Computed values

(10-11)-oriented Ga5IrSc3 surface [#189], terminated by half a layer of Ga, with Sc beneath by r²SCAN => work function 3.65 eV
(1 1 3)-oriented Al8W3 surface [#12], W-terminated, with WAl8 beneath by r²SCAN => work function 4.47 eV